Calculated properties

Q: What does r²SCAN give for a (010) slab of LaY₅As₆ (C2/m) (slab thickness = 18.5 Å)?
A: The electronic DOS in a window of about ±0.2 eV centered on the Fermi energy is 0.180 states/eV per atom.

Task: estimate the r²SCAN result for Hf8Zr2C7N (P1) (close pair).
Answer: electronic DOS in a window of about ±0.4 eV centered on the Fermi energy 0.286 states/eV per atom

Task: estimate the PET-MAD-S 1.6 (machine-learned potential) result for the (11-20) surface of RbBrF2 (R-3m) (4.6 Å film).
Answer: surface formation energy 0.2 J/m²

Q: What does WC give for a (100) slab of KAuTe₂ (P4/mbm) (slab thickness = 16.1 Å)?
A: The electron affinity χ is 4.2 eV.

Task: estimate the HSE06 result for a neutral Ga-site vacancy (V_Ga) (site 2 of 4) in In₃Ga₄AlN₈ (R3m) (48-atom simulation cell, with respect to the elemental phases) (remark: doubtful: it includes the strain energy of another functional's geometry).
Answer: formation enthalpy 7.4 eV

Task: estimate the LDA result for a neutral Si-site vacancy (V_Si) (site 5 of 9) in SnGe₄Si₉ (R3m) (cell size N_atoms = 42).
Answer: electronic DOS in a window of about ±0.4 eV centered on the Fermi energy 0.151 states/eV per atom

Q: What does HSE06 give for Bi substituting for Sn in Mg7InSn2 (I4/mmm) (25% Bi)?
A: The electronic DOS in a window of about ±0.4 eV centered on the Fermi energy is 0.254 states/eV per atom.

Q: What does r2SCAN+D3(BJ) give for the (11-20) surface of Nb4C2SiGe (P-6m2) (8.0 Å film)?
A: The electronic DOS in a window of about ±0.2 eV centered on the Fermi energy is 0.453 states/eV per atom.

Task: estimate the r²SCAN result for a neutral Se-site vacancy (V_Se) (site 1 of 3) in ZnGaAlSe₃Te (P1) (35-atom simulation cell, with respect to the elemental phases).
Answer: formation enthalpy 3.1 eV

Task: estimate the r²SCAN result for SiGeC₄N₈ (P4̄3m) (remark: doubtful: two programs disagree under PBEsol).
Answer: formation energy 0.0 eV per atom

Q: What does SevenNet-l3i5 (machine-learned potential) give for Pt₂CoNi₃Cu₂Ru₈ (I4mm)?
A: The formation energy is 0.2 eV per atom.

Task: estimate the r²SCAN result for Cd replacing Si (Cd_Si) in alpha-cristobalite silicon dioxide (1-in-8 replacement).
Answer: net spin magnetic moment per cell 2 μB and max. atomic spin moment ms 0.493 μB

Q: What does r²SCAN give for a neutral Mn-on-Zn antisite defect (Mn_Zn) (site 2 of 2) in MnAuZn₂ (I4̄m2) (cell size N_atoms = 32)?
A: The electronic DOS in a window of about ±0.4 eV centered on the Fermi energy is 0.360 states/eV per atom, the spin polarization around the Fermi energy is -28.01 %, the net spin magnetic moment per cell is 36.08 μB and the max. atomic spin moment ms is 4.115 μB.

Q: What does r2SCAN+rVV10 give for the (010) surface of TiNi2CuAl2 (Amm2) (8.5 Å film)?
A: The electronic DOS in a window of about ±0.2 eV centered on the Fermi energy is 0.600 states/eV per atom.

Q: What does LDA give for a (010) slab of SrMg₅In₆ (Cmmm) (slab thickness = 14.2 Å) (remark: doubtful: it includes the strain energy of another functional's geometry)?
A: The surface formation energy is 0.8 J/m².

Task: estimate the vdW-DF3-opt1 result for Nb4MoS10 (R3m).
Answer: electronic DOS in a window of about ±0.4 eV centered on the Fermi energy 0.588 states/eV per atom